Computed values

| crystal | case | method | remark | quadrupole coupling C_Q of ²H [MHz] | field-gradient asymmetry η |
|---|---|---|---|---|---|
| amorphous InGaZnO4 (cooled at 270 K/ps) | H atom (neighbours Zn at 1.72 Å (which has 3 O), In at 1.91 Å (5 O); nearest O at 2.80 and 2.87 Å) at an O vacancy holding one H (charge -1; as H on metal; the missing O was bonded to 2 In and 2 Zn; nearest metals Zn at 1.9 Å, In at 2.0 Å, In at 2.5 Å, Zn at 2.8 Å and In at 3.5 Å) | LAK on r2SCAN geometries | such values missed their lab check, which had only other elements; a learned potential made the glass; metals trap two of the electrons, and in HSE06 such forms are almost never as stable as charge +1; includes a lasting rearrangement of the glass | 0.044 | 0.73 |